HSE06 hybrid DFT run on Ba-Sr-Ag-Bi compound BaSrAgBi [F-43m, No. 216], +3% biaxial strain parallel to (111) (remark: without LO-TO splitting) finished: highest phonon wavenumber at q = 0 (without LO–TO splitting) = 99 1/cm